[hybrid DFT (HSE06)] rhombohedral potassium terbium sulfide (KTbS₂) in R-3m, conduction-band electrons: Seebeck coefficient at 300 K (doping 1e+18 per cm³) = -531 μV/K, Seebeck coefficient at 300 K (doping 1e+19 per cm³) = -334 μV/K, Seebeck coefficient at 300 K (doping 1e+20 per cm³) = -152 μV/K, Seebeck coefficient at 300 K (doping 1e+21 per cm³) = -42 μV/K
[DFT (r2SCAN)] monoclinic Sr₂CaWO₆, absolute temperature 300 K: cubic forces at classical thermal displacements percent of harmonic = 16, four phonon percent of heat carrying phonons scattering = 12, tunnelling percent of conductivity = 15